{"formula": "Ge(SeO3)2", "sg": "Pa-3", "case": "O vacancy", "xc": "DD-RSH-CAM", "trap level Et − Ev (2+/+) [eV]": 2.06, "trap depth Ec − Et (2+/+) [eV]": 4.89, "trap level Et − Ev (+/0) [eV]": 3.75, "trap depth Ec − Et (+/0) [eV]": 3.20, "trap level Et − Ev (0/-) [eV]": 5.95, "trap depth Ec − Et (0/-) [eV]": 1.00}